Simulation summary

Calculations on scheelite HfGeO4 with r2SCANh yield an E_f of -2.85 eV atom⁻¹.

Calculations on B5 Fe1 Ti3 in P-3m1 with DFT (r2SCAN) yield an E_f of -0.88 eV atom⁻¹.

With DFT-PBE, we obtain for La1 Li1 Sn1 Te1 in P4/nmm an E_f of -1.00 eV atom⁻¹.

With r2SCAN+U, we obtain for Fe1 Ni4 O5 in I4/m an E_f of -1.27 eV atom⁻¹.

With DFT (r2SCAN), we obtain for Ir1 S2 in Pbcn an E_f of -0.41 eV atom⁻¹. Experimentally, Ir1 S2 (Pnma) has a formation enthalpy of -138 kJ/mol.

With DFT (r2SCAN), we obtain for Na2 Pd3 Tl1 in P6/mmm an E_f of -0.21 eV atom⁻¹.

Calculations on LiLaSn2 in Cmcm with DFT (r2SCAN) yield an E_f of -0.71 eV atom⁻¹.

With r2SCAN+U+rVV10, we obtain for Fe3 H1 O7 P1 in P1 an E_f of -1.82 eV atom⁻¹.

With DFT-PBE, we obtain for As2 Cs2 Pt1 in Cmcm an E_f of -0.52 eV atom⁻¹.

Calculations on B2 Co3 Mn3 in Pmmm with DFT (r2SCAN) yield an E_f of -0.28 eV atom⁻¹.

With DFT-PBE, we obtain for Ce2 Mo1 Si2 Tc1 in P-4m2 an E_f of -0.44 eV atom⁻¹.

With DFT (r2SCAN), we obtain for Ca1 Fe1 N2 in P-1 an E_f of -0.58 eV atom⁻¹.